DFT results

| compound | space group | method | result |
|---|---|---|---|
| orthorhombic TiTa2Si | Cmcm, No. 63 | r²SCAN | interband ε_2 at 0.5 eV 63; interband ε_2 at 0.75 eV 43; interband ε_2 at 1 eV 37; interband ε_2 at 1.25 eV 35; interband ε_2 at 1.5 eV 31; interband ε_2 at 2 eV 23 |
| C14 Laves phase ThMn2 | - | r²SCAN | interband ε_2 at 0.5 eV 90; interband ε_2 at 0.75 eV 72; interband ε_2 at 1 eV 54; interband ε_2 at 1.25 eV 46; interband ε_2 at 1.5 eV 39; interband ε_2 at 2 eV 26 |
| orthorhombic Zr3Rh5 | Cmcm, No. 63 | r²SCAN | interband ε_2 at 3 eV 22; interband ε_2 at 5 eV 14 |
| tetragonal YRu2P2 | I4/mmm, No. 139 | r²SCAN | interband ε_2 at 0.5 eV 27; interband ε_2 at 0.75 eV 23; interband ε_2 at 1 eV 26; interband ε_2 at 1.25 eV 20; interband ε_2 at 1.5 eV 15; interband ε_2 at 2 eV 14 |